DFT results

rVV10 run on HfSn2Se5Te (Cm), on the lattice of HfPt2Se5Te (remark: without LO-TO splitting) finished: top zone-centre optical mode = 227 cm⁻¹
DFT (PBEsol) run on triclinic BeCdGeO3S (P1) (remark: doubtful: the cell and its end members may not have kept one structure) finished: excess enthalpy over a mechanical mixture of I-4 BeCdGeO4 and I-4 BeCdGeS4 = 7.080 meV/atom
DFT (r2SCAN) run on hexagonal In2Ni3Sb (P6/mmm) finished: mean density of states in a window of roughly ±0.2 eV centred on E_F = 0.655 states/eV per atom, unscreened plasma energy averaged over polarisation directions = 5.230 eV, Drude ħω_p (ab-plane component) = 4.322 eV, Drude plasma frequency for light polarized along c = 6.686 eV, ⟨ρλ⟩ (orientational average) = 10.40 10⁻¹⁶ Ω m², resistivity–mean free path product in the basal plane = 12.60 10⁻¹⁶ Ω m²
vdW-DF-cx run on cubic NbRu4Sc (F-43m) finished: calculated band gap = 0.00 eV